Simulation summary

aminated m-HfO2(001) slab carrying bridge-bonded NH2 (3.8 nm⁻²) and bridge-bonded OH (3.8 nm⁻²), reaction N-H* + MoCl5 → N-MoCl4* + HCl, 1.06 nm² surface unit cell, gas-phase pressure of 10 Pa by transition-state theory on rev-vdW-DF2//r2SCAN+rVV10 (remark: this method missed its lab check on sticking probabilities; other bonds change too; the adsorbed molecule has a nearly broken bond; the slab has a lower form; with estimated vibrations) -> log10 of the site-normalized net reaction rate in s⁻¹ at 150 °C, with competing channels neglected 2.2, log10 of the site-normalized net reaction rate in s⁻¹ at 250 °C, with competing channels neglected 3.5, log10 of the site-normalized net reaction rate in s⁻¹ at 350 °C, with competing channels neglected 2.9, log10 of the site-normalized net reaction rate in s⁻¹ at 450 °C, with competing channels neglected 2.4
a-SiO2 with a surface OH coverage of 4.1 per nm², reaction RuCpEt(CO)2 → Ru(C5H5)Et(CO)* + CO (RuCpEt(CO)2 = dicarbonyl(cyclopentadienyl)(ethyl)ruthenium) at a full inhibitor layer of acetic acid (bound by AcOH + OH* → C2H3O2* + H2O; 3.4 per nm²), less one molecule per cell,, 1.45 nm² surface unit cell, gas-phase pressure of 10 Pa by transition-state theory on rev-vdW-DF2//r2SCAN+rVV10 (remark: not checked against measurements; an unconfirmed saddle; one patch of a glass that a learned potential made; the separated products may be too high; the slab has a lower form; with estimated vibrations) -> log10 of the site-normalized net reaction rate in s⁻¹ at 150 °C, with competing channels neglected -21.3, log10 of the site-normalized net reaction rate in s⁻¹ at 250 °C, with competing channels neglected -17.4, log10 of the site-normalized net reaction rate in s⁻¹ at 350 °C, with competing channels neglected -14.8
clean W(110), tricarbonyl(trimethylenemethane)ruthenium adsorbed on a full inhibitor layer of butanethiol (bound by BuSH → C4H9S* + ½ H2; 6.1 per nm²), less one molecule per cell,, 1.48 nm² surface unit cell, gas-phase pressure of 10 Pa by transition-state theory on optB88-vdW//r2SCAN+rVV10 (remark: not checked against measurements; the reference layer relaxed to a lower form; with estimated vibrations) -> base-10 logarithm of the equilibrium fractional coverage of the intact adsorbate at 250 °C, without reactions -7.3
bare Ru(0001), reaction Hf(NMe2)4 → Hf(NMe2)3* + NMe2* (Hf(NMe2)4 = tetrakis(dimethylamido)hafnium) at a full inhibitor layer of 1,3-diisopropylimidazol-2-ylidene (bound by IiPr → C9H15N2* + ½ H2; 1.9 per nm²), 1.57 nm² cell by optB88-vdW//r2SCAN+rVV10 (remark: not checked against measurements; from a constrained structure, not a true saddle) -> transition-state energy referenced to the reactants at infinite separation 4.21 eV, activation barrier relative to the adsorbed state 5.15 eV, transition-state destabilization by the inhibitor (positive if raised), inhibited minus uninhibited surface at their respective best sites 6.77 eV